DFT results

MgSiTeO6 (P42nm); DFT (r2SCAN); bulk modulus: 217 GPa